Simulation summary

| Crystal | Symmetry | System | Theory | Remark | Thermodynamically stable defect charge state at the core, midgap Fermi level [e] | Equilibrium charge state q in the bulk for EF = E_VBM + Eg/2 [e] | Core-site defect level (+1/0) above bulk Ev [eV] | Core-site defect level (0/-1) above bulk Ev [eV] | Charge transition level ε(0/-1) in the bulk, relative to the VBM [eV] |
|---|---|---|---|---|---|---|---|---|---|
| SiC | P63mc | B on Si's site at the C core of the Frank partial of vacancy type, 4H polytype, Burgers vector 1/4[0001], line along ⟨11-20⟩, fault plane (0001), lowest core structure found, one defect per 12.3 Å of line | HSE06 on r²SCAN geometries | not checked against measurements | 0.00 | -1 | 1.46 | 2.10 | 0.15 |